{"compound": "NaAl2S3I", "space_group": "Cm", "system": "-0.75% biaxial strain in the (001) plane", "method": "mBEEF", "remark": "doubtful: the cell may not be fully relaxed", "mean atomic volume [Å^3/atom]": 26}
{"compound": "ordered Al0.75In0.25P", "space_group": "#8", "method": "HSE", "remark": "doubtful: it includes the strain energy of another functional's geometry", "ΔH_mix relative to InP (P63mc) and AlP (P63mc) [meV atom⁻¹]": 16.50}
{"compound": "Ge13C", "space_group": "#119", "method": "PET-OMat-S (machine-learned potential)", "E_f [eV per atom]": 0.2}
{"compound": "CdHgZn2Se4", "space_group": "P-42m", "method": "GGA-PBEsol", "remark": "without LO-TO splitting", "highest-frequency Γ mode without LO–TO splitting [cm⁻¹]": 203}
{"compound": "MgRh5", "space_group": "#155", "system": "-1.2% biaxial strain in the (0001) plane", "method": "r²SCAN", "remark": "without LO-TO splitting", "highest-frequency Γ mode without LO–TO splitting [cm⁻¹]": 331}
{"compound": "CuCNSe", "space_group": "#160", "method": "HSE", "calculated energy gap [eV]": 3.1}
{"compound": "RbSbO2", "space_group": "C2/c", "method": "GGA-PBEsol", "relative permittivity εr (electronic contribution, averaged over directions)": 3.699, "polarization-averaged long-wavelength refractive index": 1.923}
{"compound": "LaYCu2O2Te2", "space_group": "#99", "method": "GGA-PBEsol", "elastic stiffness coefficient c13 [GPa]": 55.83, "elastic stiffness coefficient c33 [GPa]": 92.66, "elastic stiffness coefficient c44 [GPa]": 4.98, "ν_VRH": 0.390}
{"compound": "Cu2NiSiO4", "space_group": "#10", "system": "+1.6% uniaxial strain along [001]", "method": "MACE-MPA-0 (machine-learned potential)", "mean atomic volume [Å^3/atom]": 11}
{"compound": "Ba3Fe2PbO9", "space_group": "#164", "method": "PBEsol+DMFT", "remark": "not the ground state", "largest long-lived d-shell local moment in the paramagnetic state [Bohr magnetons]": 3.811, "instantaneous d-shell moment (maximum over sites) [Bohr magnetons]": 3.966}
{"compound": "AuPS2", "space_group": "#6", "system": "+2% biaxial strain in the (100) plane", "method": "r2SCAN+D3(BJ)", "wavenumber of the lowest-lying optical phonon at the Brillouin zone centre (negative if imaginary) [cm⁻¹]": 104.9}
{"compound": "NiCuIn4", "space_group": "#123", "method": "GGA-PBEsol", "remark": "without LO-TO splitting", "highest-frequency Γ mode without LO–TO splitting [cm⁻¹]": 196}
{"compound": "CoPdNi4", "space_group": "#65", "system": "+2.25% biaxial strain in the (001) plane", "method": "EAM (force field)", "wavenumber of the lowest-lying optical phonon at the Brillouin zone centre (negative if imaginary) [cm⁻¹]": 125.4}
{"compound": "AlPSiS", "space_group": "#156", "method": "PBEsol+D3", "reciprocal of the direction-averaged inverse hole effective mass [m₀]": 0.522}
{"compound": "MgZn4S3Te2", "space_group": "#44", "system": "+1% uniaxial strain along [100]", "method": "rev-vdW-DF2", "calculated energy gap [eV]": 0.9}
{"compound": "Ta5V", "space_group": "P4/mmm", "system": "+3% uniaxial strain along [110]", "method": "r²SCAN", "a-axis length [angstrom]": 3.287, "unit cell dimension c [angstrom]": 9.699, "mass per unit volume [g/cc]": 15.16, "mean nearest-neighbour (NN) spacing [angstrom]": 2.774, "shortest bond length from Ta to its first coordination sphere [angstrom]": 2.729, "largest Ta–ligand distance in the first coordination shell [angstrom]": 3.346}